[PBEsol] L12 LaPd3 (space group Pm-3m, #221): ⟨vF⟩ = 7.402 10⁵ m/s, G_VRH = 53.56 GPa, Hill Young's modulus EH = 141.4 GPa, elastic constant C11 = 193.5 GPa, elastic constant C12 = 100.1 GPa, elastic constant C44 = 58.68 GPa
[MACE-MPA-0 (machine-learned potential)] HfMo3N4 (space group P2/m), -3% biaxial strain in the (001) plane: energy difference ΔE with respect to the unstrained lattice = 38.53 meV atom⁻¹, mean biaxial stress (tension positive) = -20.94 GPa
[rev-vdW-DF2] wurtzite InN (space group P63mc): calculated band-gap energy = 0.0 eV; vs measured: band gap 0.7 eV (wurtzite, 298 K, approximate)
[WC] Cu3In (space group P-3m1, #164), at a pressure of 6 GPa: ⟨vF⟩ = 8.875 10⁵ m/s